First-principles data

According to DFT (r2SCAN), Ti5V3Al2N6 [P3m1] (remark: doubtful: the cells may be in different spin or electronic states, so their differences needn't come from the stated change) has a DOS within ~0.4 eV of EF of 0.519 states/eV per atom.

According to PET-OMAD-S (machine-learned potential), TiRhAs [F-43m] has a Voigt–Reuss–Hill shear modulus of 56.07 GPa, a Hill Young's modulus EH of 151.9 GPa, an elastic stiffness coefficient c11 of 225.7 GPa, an elastic stiffness coefficient c12 of 149.0 GPa, an elastic stiffness coefficient c44 of 72.34 GPa and a νH of 0.355.